DFT results

Task: estimate the HSE06 ΔSCF on r2SCAN+rVV10 geometries result for an Al atom (in C4H10AlO; bonded to O and C, and to 2 O of the surface) of the adsorbed product of the step O-H* + AlMe2(OiPr) → O-AlMe(OiPr)* + CH4 on hydroxylated (0001) surface of hexagonal La2O3 with 10.0 OH groups per nm² (θ = 0.83 nm⁻²) (remark: not checked against measurements; one of several forms of this termination; the surface is metastable, as it has a lower form; the product may have lower forms; a little less sure, as it converged slowly).
Answer: E_B(Al 2p3/2) − E_B(Al 2p3/2 of gaseous AlMe2(OiPr), site bonded to O and 2 C) -2.68 eV

Task: estimate the PBEsol ΔSCF on r2SCAN+rVV10 geometries result for a surface Al atom (bonded to 4 O, and to O of the adsorbate; 1.5 Å below the adsorbate-free surface's top heavy atom) beside intact adsorbed acetylacetone (enol) on hydroxyl-terminated alpha-Al2O3(0001) with 5.1 terminal and 5.1 bridging OH groups per square nanometer (θ = 0.73 nm⁻²) (remark: a bond of the surface opens).
Answer: aluminum 2p3/2 core-electron binding energy shift (ΔCEBE) from the same level in the substrate 0.50 eV

Task: estimate the PBEsol ΔSCF on r2SCAN+rVV10 geometries result for a surface Al atom (bonded to 3 N, and to N of the adsorbate; level with the adsorbate-free surface's top heavy atom; one of 2 alike) beside reacted HfCp(NMe2)3 (split into C9H17HfN2 (on Al and N) and C2H6N (on Al)) on bare (10-10) face of AlN (θ = 0.59 nm⁻²) (remark: its lab check passed, but had no case like this; other products may be lower).
Answer: aluminum 2p3/2 core-electron binding energy shift (ΔCEBE) from the same level in the substrate 0.58 eV

Task: estimate the HSE06 ΔSCF on r2SCAN+rVV10 geometries result for an Al atom (in AlCl2; bonded to 2 Cl, and to 3 O of the surface) of reacted AlCl3 (split into AlCl2 (on Hf and O) and Cl (on Hf)) on hydroxylated monoclinic HfO2(001), with 7.6 bridging OH per nm² (coverage 0.95 per nm²) (remark: not checked against measurements; other products may be lower).
Answer: Al 2p3/2 binding energy shift relative to Al bonded to 3 Cl in gas-phase AlCl3 -2.99 eV